Computed values

Calculations on Ta2V3W (space group R-3m) with LDA (VWN) (remark: doubtful: the average over energy may be far from the value at the Fermi level itself, and can even change the other way) yield a density of states within about 0.2 eV of the Fermi level of 0.632 states/eV per atom.
With HSE06 hybrid DFT, we obtain for Ru8Si (space group I4/mmm) (-2.4% uniaxial strain along [110]) a density of states within about 0.2 eV of the Fermi level of 0.623 states/eV per atom, an energy relative to the unstrained cell of 9.044 meV/atom and a uniaxial stress, positive in tension of -9.032 GPa.
With DFT-LDA, we obtain for MoIrRh3Ni3 (space group P-4m2) a density of states within about 0.2 eV of the Fermi level of 1.560 states/eV per atom.
With BEEF-vdW, we obtain for CdSc2Ni (space group P4/mmm) a density of states within about 0.2 eV of the Fermi level of 0.769 states/eV per atom and a mean Fermi velocity of 4.051 10⁵ m/s.
Calculations on BaNiPdP4 (space group I-4m2) (-0.5% uniaxial strain along [100]) with HSE06 hybrid DFT yield a density of states within about 0.2 eV of the Fermi level of 0.245 states/eV per atom, an energy relative to the unstrained cell of -0.018 meV/atom and a uniaxial stress, positive in tension of -0.118 GPa.
With DFT (PBEsol), we obtain for Ca2Ni4AgBi3 (space group P-4m2) (on the lattice of Ca2Ni4AgSb3) (remark: doubtful) a density of states within about 0.2 eV of the Fermi level of 0.515 states/eV per atom.
With BEEF-vdW, we obtain for TaRuCo2 (space group P4/mmm) (-1.2% uniaxial strain along [100]) a density of states within about 0.2 eV of the Fermi level of 1.058 states/eV per atom, a mean Fermi velocity of 3.124 10⁵ m/s, an energy relative to the unstrained cell of 1.132 meV/atom and a uniaxial stress, positive in tension of -2.309 GPa.
With r2SCAN-L, we obtain for SnSe3 (space group P4/nmm) (remark: doubtful: it relaxed to a cell whose proportions differ from the given one's by over 8%) a density of states within about 0.2 eV of the Fermi level of 0.360 states/eV per atom.
Calculations on CaCu6Si2 (space group P4/mmm) with r2SCAN meta-GGA yield a density of states within about 0.2 eV of the Fermi level of 0.269 states/eV per atom.
With r2SCAN meta-GGA, we obtain for Sc2InS (space group R-3m) (-1.5% uniaxial strain along [1-100]) a density of states within about 0.2 eV of the Fermi level of 0.487 states/eV per atom, a mean Fermi velocity of 4.122 10⁵ m/s, an energy relative to the unstrained cell of 1.384 meV/atom and a uniaxial stress, positive in tension of -1.502 GPa.
Calculations on Ru6Co (space group R-3m) (at 1.5 GPa) with MS-B86bl yield a density of states within about 0.2 eV of the Fermi level of 1.207 states/eV per atom, a spin polarisation near the Fermi level of 17.51 % and a largest spin moment on one atom of 1.443 μB.
Calculations on Zr2Nb2Si3 (space group C2/m) with SG4 yield a density of states within about 0.2 eV of the Fermi level of 0.444 states/eV per atom.